Calculated properties

InNpO6H2 (P-1) / r2SCAN / ⟨V_Bader⟩(In) 11.7 Å3 / ⟨V_Bader⟩(Np) 13.5 Å3 / ⟨V_Bader⟩(O) 14.5 Å3 / ⟨V_Bader⟩(H) 2.3 Å3
ScMgAu2Zn2 (P-3m1) / r2SCAN / ⟨V_Bader⟩(Sc) 11.4 Å3 / ⟨V_Bader⟩(Mg) 6.1 Å3 / ⟨V_Bader⟩(Au) 28.0 Å3 / ⟨V_Bader⟩(Zn) 15.8 Å3
ordered Sc2PSe0.5S0.5 (I-4m2) / r2SCAN / volume-specific absorption cross-section σ_abs/V of a small sphere in H₂O (400–700 nm) 12 μm²/μm³ / volume-specific absorption cross-section σ_abs/V of a small sphere in H₂O (700–1350 nm) 19 μm²/μm³
ZnTiF6 (R-3) / r2SCAN / B/G 0.70 / speed of sound (longitudinal) 4.01 km s⁻¹ / transverse acoustic velocity 2.81 km s⁻¹ / average speed of sound 3.05 km s⁻¹ / Debye temperature θD 388 K / κph,min 0.97 W/(m K)